{"formula": "α-cristobalite SiO₂(101) surface with 4.9 single silanol groups per nm²", "case": "band of the bend of OH bonded to Hf and Ta (mixed with the Hf-O stretch of O bonded to Hf and Ta; the lower in wavenumber of 2 such; one mode per cell) at the reacting site after the step Ta-O-H* + HfCl4 → Ta-O-HfCl3* + HCl (earlier: TaCl5 binds at O-H and loses Cl as HCl, then H2O replaces the grafted group's Cl with OH, releasing HCl (four times)), simulation cell of 1.6 nm²", "xc": "rev-vdW-DF2", "remark": "not checked against measurements; the product may have lower forms", "infrared intensity (per cell, field normal to the surface) [km/mol]": 25}